{"compound": "Cr₄MoC₄N", "space_group": "P321, #150", "method": "DFT-r2SCAN", "ρ_calc [g cm⁻³]": 7.07, "signed distance to the hull of all other phases (positive above) [meV/atom]": 139, "atomization energy per atom [eV per atom]": 5.55, "electronic DOS g(EF) [per eV per atom]": 0.24}
{"compound": "TaFeBa₂O₆", "space_group": "Fm-3m, #225", "system": "ion: H, by: interstitial, directions: 3", "method": "HSE06 (on a learned potential's structures, which DFT didn't relax again where its forces were small, with any size correction from that potential's own relaxations, and in HSE06's lattice)", "HSE06 hydrogen interstitial migration energy for three-dimensional diffusion [eV]": 0.67}
{"compound": "Ir₄Cu₄Ba₇LiO₂₄", "space_group": "P1, #1", "method": "r²SCAN+U", "volume per atom [Å^3/atom]": 13.2}
{"compound": "PbThCl6", "space_group": "P-1", "system": "no spin", "method": "r²SCAN+rVV10", "volume per atom [Å^3/atom]": 28.3}
{"compound": "La₄O₄TeSe", "space_group": "P-3m1, #164", "method": "evGW0 from r²SCAN", "Eg^dir (evGW₀) [eV]": 3.40}
{"compound": "LaIrO", "space_group": "Cmcm", "system": "(130) surface", "method": "DFT-r2SCAN", "E_vac − EF [eV]": 3.38}
{"compound": "Pd₆Sr₂Si", "space_group": "Fm-3m, #225", "system": "(311) face", "method": "DFT-r2SCAN", "E_vac − EF [eV]": 3.51}
{"compound": "Al₄₇Yb₂B₉₈", "space_group": "P6/m, #175", "method": "DFT-r2SCAN", "ρ_calc [g cm⁻³]": 3.52, "atomization energy per atom [eV per atom]": 5.37, "electronic DOS g(EF) [per eV per atom]": 0.115}
{"compound": "Al₆Mg₈Sr₂KCsSi₂N₁₆", "space_group": "P2/m, #10", "method": "DFT-r2SCAN", "K0 [GPa]": 122}
{"compound": "Zr₂NaN₃", "space_group": "P-3m1, #164", "system": "He in an interstitial position", "method": "DFT-r2SCAN", "He–host binding energy for a single guest atom [eV]": -1.20, "ΔV on adding one He atom [Å^3]": 5.9, "change in total magnetic moment of the cell on adding one He atom [Bohr magnetons]": 0.00}
{"compound": "TiLaClF₆", "space_group": "P6₃/mmc, #194", "method": "DFT-r2SCAN", "elastic shear modulus [GPa]": 26, "Young's modulus E [GPa]": 71}
{"compound": "HfSc₂₂EuTe₁₂Se₂₄", "space_group": "Pmm2, #25", "method": "r²SCAN+rVV10", "calculated bandgap [eV]": 0.10}